Simulation summary

[DFT (PBEsol)] La₂Cr₄Si₃GeC₂ in I4mm: density of states within about 0.4 eV of the Fermi energy = 0.728 states/eV per atom, near-E_F spin polarization = 4.56 %, G_VRH = 121.5 GPa, Hill-averaged Young's modulus = 290.8 GPa, highest spin moment of any atom = 0.256 μB, polycrystalline Poisson's ratio ν (Hill average) = 0.196
[hybrid DFT (HSE06)] Ag₆AsPS₈ in Pm, ε_[100] = -2.4%, uniaxial: calculated lowest direct bandgap = 1.849 eV, E(ε) − E(0) = 2.313 meV per atom, σ_uniaxial (tensile > 0) = -1.338 GPa
[DFT (PBEsol)] SrPtO₃ in Cmcm: lowest optical-branch frequency at the BZ center (negative for an imaginary mode) = 103.3 cm-1
[hybrid DFT (HSE06)] InGa₅N₄As₂ in P1: formation enthalpy = -0.21 eV per atom
[PET-OMat-S+D3(BJ) (machine-learned potential)] LaYO3 in P-6m2: V/N = 20.5 Å3/atom
[MACE-MPA-0 (machine-learned potential)] NiAuAg2 in R3m: C44 = 27.37 GPa, polycrystalline Poisson's ratio ν (Hill average) = 0.363, aggregate compressional wave velocity V_P = 3.499 km/s, transverse sound velocity v_t of the polycrystalline aggregate = 1.623 km/s, Debye characteristic temperature from elastic data = 214.4 K
[PET-MAD-S 1.6 (machine-learned potential)] PbZn₃S₂Se₂ in Pm (remark: without LO-TO splitting): top zone-centre optical mode = 320 cm-1
[r2SCAN+SOC] TaNbCo₃Cu in R3m, +3% (0001) biaxial strain: calculated E_g = 0.00 eV
[hybrid DFT (HSE06)] LaGaAl in P6̄m2: bulk modulus K = 68 GPa
[hybrid DFT (HSE06)] MgHfIrIn in F4̄3m: bulk modulus K = 135 GPa
[r2SCAN+rVV10] Ga₂SnSiSe₂ in R3m: formation enthalpy = -0.34 eV per atom
[hybrid DFT (HSE06)] LaCo3B2 in P6/mmm: density of states within about 0.4 eV of the Fermi energy = 0.312 states/eV per atom, highest Γ-point phonon frequency of the simulation cell = 658.2 cm-1
[DFT (r2SCAN)] Mo₃Rh₂Ni in P6̄m2: V/N = 14.1 Å3/atom
[DSH] AuNCO in P2₁/m, in the unit cell of AgNCO: calculated lowest direct bandgap = 5.216 eV
[MS1] FrAuSe in Cmcm: formation enthalpy = -0.80 eV per atom
[DFT (PBEsol)] MgZr₂Sn in P4/mmm: bulk modulus K = 94 GPa
[DFT (PBEsol)] PtAu in P4/nmm: V/N = 16.0 Å3/atom
[DFT (LDA)] BaCd2O3 in Immm: V/N = 14.7 Å3/atom
[DFT (r2SCAN)] ScRhZn₄ in F4̄3m, ε = +2.4% along [001], all other strain components zero: E(ε) − E(0) = 6.136 meV per atom, σ_uniaxial (tensile > 0) = 5.545 GPa
[HISS] Mg₂Sc₆C in Fm3̄m: V/N = 21.9 Å3/atom
[DFT (r2SCAN)] Co₂Ag₃ in R3̄m: V/N = 15.0 Å3/atom
[MACE-MPA-0 (machine-learned potential)] Ti₆Al₂C in P6̄2m: V/N = 14.9 Å3/atom
[SCAN+rVV10] HfSn₂GeO₈ in Cmmm: effective mass of electrons = 0.29 mₑ
[SevenNet-l3i5 (machine-learned potential)] Ru5TiSi4 in P4/mmm: V/N = 13.2 Å3/atom
[DFT (r2SCAN)] CaZnPH in R3̄m: V/N = 16.6 Å3/atom
[DFT (PBEsol)] AuHg₂BSe₂S₂ in Pmn2₁: calculated E_g = 0.43 eV
[DFT (r2SCAN)] BaPdO₃ in P6₃mc, ε = +2.4% along [112̄0], all other strain components zero: total (electronic + ionic) dielectric constant = 15.4
[DFT (r2SCAN)] K₂InBiI₄Br₂ in P1: effective mass of electrons = 0.31 mₑ
[r2SCAN0] AgAlO₂ in P6₃/mmc: calculated E_g = 3.91 eV [experiment: AgAlO2 (orthorhombic β, Pna21): band gap 2.95 eV]
[DFT (r2SCAN)] Sc₂InAl₃N₆ in P3̄m1: a-axis lattice constant = 3.051 angstrom, unit cell dimension c = 14.95 angstrom, D_calc = 5.093 g/cm3, mean distance to the closest neighbouring atom = 2.123 angstrom
[hybrid DFT (HSE06)] Hg₂SnGeP₄ in I4̄: calculated E_g = 0.59 eV
[PBEsol+DMFT] Ti₂VWN₂ in P4mm: largest local d moment surviving at long times in the paramagnet = 0.533 μB, largest instantaneous d-shell moment m_inst = 1.890 μB, ratio of the quasiparticle effective mass to the band mass = 1.393